Calculated properties

Compound & Space group & Case & Theory & Remark & Defect formation enthalpy ΔHf [eV] \\
\hline
zinc aluminum oxide (ZnAl4O7) & C2/c & neutral O monovacancy (site 2 of 4), 48-atom cell, from the pure elements & MACE-MPA-0 (machine-learned potential) & - & 6.36 \\
Sn3Ge3Si8 & P1 & neutral Si monovacancy (site 1 of 8), 42-atom cell, from the pure elements & HSE & doubtful: it includes the strain energy of another functional's geometry & 3.81 \\
intermetallic CoAl3 & P42/mnm & neutral Al monovacancy (2-fold site), 32-atom cell, Al-rich & DFT-LDA & doubtful: it includes the strain energy of another functional's geometry & 1.51 \\
magnesium zinc telluride (MgZn6Te7) & R3m & neutral Zn monovacancy (site 5 of 6), 42-atom cell, from the pure elements & GGA-PBEsol & - & 2.25 \\
Au5GaSn4 & P1 & neutral Sn-on-Au antisite (site 5 of 5), 30-atom cell, from the pure elements & PET-OMat-S (machine-learned potential) & - & 0.62 \\
ordered Mg0.5Cd0.5S & P3m1 & neutral Mg interstitial, 32-atom cell, from the pure elements & r2SCAN+D4 & doubtful: it includes the strain energy of another functional's geometry & 1.35 \\
hafnium sulfide (Hf2S3) & R-3 & neutral Hf monovacancy (site 1 of 3), 30-atom cell, S-rich & SevenNet-0 (machine-learned potential) & - & -3.13 \\
intermetallic ScHf3Zn8 & P3m1 & neutral Zn on the Hf site (next to 3 Hf, 1 Sc and 12 Zn), 36-atom cell, from the pure elements & r²SCAN & - & 0.38 \\
lanthanum rhodium zinc phosphide (La2Rh3ZnP4) & P-4m2 & neutral Rh monovacancy (5-fold site), 30-atom cell, from the pure elements & HSE & doubtful: it includes the strain energy of another functional's geometry & 2.66 \\
intermetallic MgRu2Sn2 & P4/mbm & neutral Ru monovacancy, 30-atom cell, from the pure elements & GGA-PBEsol & - & 0.16 \\
Sc4CSe3 & Cmmm & neutral Se interstitial, 32-atom cell, from the pure elements & HSE & doubtful: it includes the strain energy of another functional's geometry & 1.92 \\
palladium tin phosphide (Pd6Sn2P) & P31m & neutral C at an interstitial site, 27-atom cell, from the pure elements & HSE & doubtful: it includes the strain energy of another functional's geometry & 4.05 \\
tantalum molybdenum nitride (Ta2MoN3) & P-62m & neutral N monovacancy, 36-atom cell, from the pure elements & r²SCAN & - & 2.39 \\
mercury zinc sulfide (HgZn2S3) & R3 & neutral Zn on the Hg site (site 1 of 2), 24-atom cell, from the pure elements & HSE & doubtful: it includes the strain energy of another functional's geometry & -1.60 \\
MgCuPI & Pmm2 & neutral P monovacancy, 32-atom cell, from the pure elements & DFT-LDA & doubtful: it includes the strain energy of another functional's geometry & 0.20 \\
SnGe2Si3N8 & Pm & neutral N monovacancy (site 6 of 8), 28-atom cell, from the pure elements & MACE-MPA-0 (machine-learned potential) & - & 2.62 \\
Mg2Au2Ag & P4/mbm & neutral Au-on-Mg antisite, 30-atom cell, from the pure elements & vdW-DF2 & - & 1.12 \\
Ga3Al3As2Sb4 & Pm & neutral Ga on the Sb site (site 3 of 4), 24-atom cell, from the pure elements & GGA-PBEsol & - & 1.53 \\
barium scandium phosphide (Ba2ScP2) & C2/c & neutral Ba monovacancy, 30-atom cell, from the pure elements & HSE & doubtful: it includes the strain energy of another functional's geometry & 0.80 \\
KLaSiSe4 & P21 & neutral Se monovacancy (site 2 of 4), 28-atom cell, from the pure elements & r²SCAN & - & 2.59 \\
Cd4ZnTe5 & I-4 & neutral Te vacancy (next to 4 Cd), 30-atom cell, from the pure elements & r²SCAN & - & 2.94 \\
yttrium iridium telluride (Y4IrTe3) & Cmmm & neutral Y monovacancy (next to 1 Ir and 5 Te), 32-atom cell, from the pure elements & optB88-vdW & doubtful: it includes the strain energy of another functional's geometry & 1.80 \\
CuFeCl3Br & P1 & neutral Fe on the Cu site, 24-atom cell, from the pure elements & GGA-PBEsol & - & 0.41 \\
intermetallic La2Ir4CuGa3 & P-4m2 & neutral Ir monovacancy (site 2 of 3), 30-atom cell, from the pure elements & GGA-PBEsol & - & 1.32 \\
Ta2WMo2S10 & - & neutral W-on-Ta antisite (site 1 of 2) in a sheet, 30-atom cell, from the pure elements & r2SCAN+D3(BJ) & - & 0.82 \\
Ti4AuC2As & P-6m2 & neutral As-on-Au antisite, 32-atom cell, from the pure elements & r²SCAN & - & -0.72 \\
ordered InAs0.5Sb0.5 & Pmc21 & neutral Sb monovacancy, 32-atom cell, from the pure elements & TM & doubtful: it includes the strain energy of another functional's geometry & 2.21 \\
calcium iridium zinc phosphide (Ca2Ir4ZnP3) & P-4m2 & neutral Ir monovacancy (site 2 of 3), 30-atom cell, from the pure elements & r²SCAN & - & 1.38 \\
InGaSeTe & P3m1 & neutral Ga on the In site (site 3 of 3), 36-atom cell, from the pure elements & r2SCAN+D3(BJ) & - & 0.04 \\
tungsten molybdenum aluminum nitride (W2Mo3AlN6) & P3m1 & neutral W on the Al site, 48-atom cell, from the pure elements & r²SCAN & doubtful & 2.65 \\
Sb3Se4 & R-3m & neutral Sb monovacancy (site 1 of 2), 49-atom cell, Se-rich & rev-vdW-DF2 & doubtful: it includes the strain energy of another functional's geometry & -1.32 \\
intermetallic TiTa2Mo5 & I4/mmm & neutral Ti on the Mo site (next to 8 Mo), 32-atom cell, from the pure elements & PET-OMat-S (machine-learned potential) & - & 0.01 \\